{"compound": "triclinic AlSbTi₄", "space_group": "P-1, triclinic", "method": "DFT-PBEsol", "V/N [Å3/atom]": 17}
{"compound": "tetragonal Fe₅W₃", "space_group": "P4/mmm, tetragonal", "method": "DFT-r2SCAN", "V/N [Å3/atom]": 13}
{"compound": "Ca2Os2Ge2C", "space_group": "C2/m", "method": "DFT-HSE06", "V/N [Å3/atom]": 18}
{"compound": "In4AlAs3Sb2", "space_group": "R3m", "system": "-1.5% biaxial strain in the (0001) plane", "method": "DFT-HSE06", "V/N [Å3/atom]": 29}